monoclinic ZrCrSe4 in P2/m, no. 10 by r2SCAN+rVV10 => electronic density of states near the Fermi level (within about 0.2 eV) 0.416 states/eV per atom, spin polarization near the Fermi level 49.44 %, highest spin magnetic moment among all atomic sites 2.934 μB
rhombohedral ZrHgS2 in R-3m, no. 166 by r2SCAN+rVV10 => computed VBM–CBM gap 0.31 eV
rhombohedral MgCd6S7 in R3m, no. 160, -0.75% biaxial strain in the (0001) plane by HSE06 hybrid DFT => computed lowest direct bandgap 2.343 eV, strain energy 1.113 meV per atom, average in-plane stress (tensile positive) -0.772 GPa
trigonal GaSF in P3m1, no. 156, at 2 GPa by MACE-MPA-0+D3(BJ) (machine-learned potential) => volume 19.1 Å³ per atom
monoclinic ordered Ta0.5Nb0.5I3Br in C2, no. 5, +1.5% uniaxial strain along [010], other dimensions held by SG4 => conduction-band effective mass 1.77 m₀
La2CoN3 in Immm by r2SCAN meta-GGA => formation enthalpy -1.07 eV atom⁻¹
tetragonal MgPd5Al4 in P4/mmm, no. 123, -3% biaxial strain in the (100) plane, other dimensions held by r2SCAN meta-GGA => average nearest-neighbor distance 2.589 Å, shortest Mg–neighbor distance in the first coordination shell 2.700 Å, maximum first-shell bond length around magnesium 3.075 Å
hexagonal Cs2AgAuTe2 in P-6m2, no. 187 by WC => bulk modulus K 30 GPa
tetragonal CoCuAuNi2 in P4mm, no. 99, +1.6% biaxial strain in the (001) plane, other dimensions held by DFT (PBEsol) => computed VBM–CBM gap 0.00 eV
hexagonal LiSr2AgP2 in P-6m2, no. 187 by SevenNet-0 (machine-learned potential) => formation enthalpy -0.88 eV atom⁻¹
monoclinic BaZrPbO5 in C2/c, no. 15, -0.5% biaxial strain in the (100) plane by MACE-MPA-0 (machine-learned potential) => strain energy 0.491 meV per atom, average in-plane stress (tensile positive) -0.909 GPa
hexagonal Mg4ScAlO7 in P6_3/mmc, no. 194 by HSE06 hybrid DFT => computed VBM–CBM gap 5.16 eV
orthorhombic Ba2In2O5 by r2SCAN+D3(BJ) => conduction-band effective mass 0.27 m₀
BaZrO3 in I4/mcm, +2.25% shear strain between [100] and [001] by optPBE-vdW (remark: doubtful) => hole conductivity effective mass (directional harmonic mean) 1.634 m₀
tetragonal Ta2MnIn in P4/mmm, no. 123 by SCAN => electronic density of states near the Fermi level (within about 0.2 eV) 0.558 states/eV per atom
hexagonal WCu5 in P-62m, no. 189 by r2SCAN meta-GGA => electronic density of states near the Fermi level (within about 0.2 eV) 0.374 states/eV per atom